DFT results

Ge-on-Ga substitution near the SiO₂/polar GaN interfaces, in the GaN, 3.2 Å away from interface 1 with SiO₂, gallium face (0001)
functional: r2SCAN meta-GGA
remark: one site in one model; shallow levels aren't counted
preferred charge state in the p-type limit (Fermi level at the GaN VBM): 1 e
stable defect charge state at E_F = E_C of GaN: 0.00 e

V_Ga near the interface of HfO₂ with the (0001) face of GaN, GaN side of interface 1, the Ga-face (0001) of GaN facing HfO₂, 6.1 Å in, 4 N neighbours
functional: HISS
remark: one site in one model; shallow levels aren't counted; the defect moves or rebonds away from this site; a broken-symmetry spin state
preferred charge state in the p-type limit (Fermi level at the GaN VBM): 4 e
stable defect charge state at E_F = E_C of GaN: -3 e

nitrogen dangling bond with three Ga neighbours plus an added F atom, near the interface of Si₃N₄ grown on the polar faces of GaN, in the GaN, 1.0 Å away from interface 2 with Si₃N₄, nitrogen face (000-1)
functional: HISS
remark: one site in one model; shallow levels aren't counted; a lower structure may be missing; the passivant doesn't stay bonded at the defect; the defect moves or rebonds away from this site; a nearby site is lower; a lower state of another sort isn't counted; its depth differs with its charge
preferred charge state in the p-type limit (Fermi level at the GaN VBM): 0.00 e
stable defect charge state at E_F = E_C of GaN: -2 e

near-interface O interstitial at Al₂O₃ on GaN(0001), 3.8 Å into the amorphous Al2O3 from interface 1, the Ga face, (0001), of GaN against Al2O3, bonded to 2 Al + 1 Ga at charge 0, bonded to 2 Al + 1 Ga at charge -2
functional: HSE06 hybrid DFT
remark: one site in one model; shallow levels aren't counted; includes a wider rearrangement of the stack; the defect moves or rebonds away from this site
preferred charge state in the p-type limit (Fermi level at the GaN VBM): 0.00 e
stable defect charge state at E_F = E_C of GaN: -2 e

near-interface H interstitial at Al₂SiO₅ on GaN(0001), 2.5 Å into the amorphous Al2SiO5 from interface 1, the Ga face, (0001), of GaN against Al2SiO5, bonded to 1 O at charge +1, bonded to 1 Al + 1 Si at charge -1
functional: HISS
remark: one site in one model; shallow levels aren't counted; includes a wider rearrangement of the stack
preferred charge state in the p-type limit (Fermi level at the GaN VBM): 1 e
stable defect charge state at E_F = E_C of GaN: -1 e

V_Ga near the interface of pseudomorphic Al₀.₅Ga₀.₅N on GaN(0001), 4.2 Å into GaN from interface 2, N-face GaN (000-1) / Al₀.₅Ga₀.₅N, 4-fold N coordination
functional: HSE06 hybrid DFT
remark: one site in one model; shallow levels aren't counted; the defect moves or rebonds away from this site
preferred charge state in the p-type limit (Fermi level at the GaN VBM): 4 e
stable defect charge state at E_F = E_C of GaN: -3 e

V_Ga near the interface of pseudomorphic Al₀.₂₅Ga₀.₇₅N on GaN(0001), GaN side of interface 1, the Ga-face (0001) of GaN facing Al₀.₂₅Ga₀.₇₅N, 3.6 Å in, 4 N neighbours
functional: r2SCAN meta-GGA
remark: one site in one model; shallow levels aren't counted; the defect moves or rebonds away from this site
preferred charge state in the p-type limit (Fermi level at the GaN VBM): 3 e
stable defect charge state at E_F = E_C of GaN: -3 e